First-principles data

Formula	Symmetry	System	Theory	Remark	Result
PuB6	Pm-3m	(100) surface, ending in Pu over B and, on the other side, ending in B over 4 B	r²SCAN	-	mean E_surf 2.75 J m⁻²; directionally averaged mean tensile surface stress f -1.1 N/m
RbMnP2O7	No. 14	(001) slab, top layer half a layer of O, then O, Rb, P, PO, O, Mn2O6, O, PO, P, Rb, O and 2 O	r2SCAN+U	-	half the trace of the surface stress tensor (tensile positive) 0.5 N/m
Sr3Te2S	No. 139	S vacancy (VS)	DD-RSH-CAM	further charges may be stable	(2+/+) CTL above the VBM 1.66 eV; (2+/+) CTL below the CBM 1.37 eV; (+/0) CTL above the VBM 2.53 eV; (+/0) CTL below the CBM 0.50 eV
Sr2FeMoO6	I4/m	(101) surface, ending in half a plane of Fe over O	r²SCAN	-	change in distance of the outermost Fe atoms from the slab midplane on relaxation -0.55 angstrom
Cu2ScGaO4	No. 164	Sc-site Zr (ZrSc)	HSE	-	(+/0) CTL above the VBM 2.46 eV; (+/0) CTL below the CBM 0.06 eV
BaCoO2	No. 152	(01-11) slab, top layer half a layer of Co, then O, from the bulk band edges	r2SCAN+U	-	electron affinity χ 1.9 eV
Si3N4	P63/m	Cr migration by the interstitial mechanism, β-phase, charge +1, unpaired electrons: 5	r²SCAN	-	Em along [0 0 1] 0.13 eV
Heusler Ni2HfSn	-	(111) slab, top layer Ni, then Sn	r²SCAN	-	electron work function 4.1 eV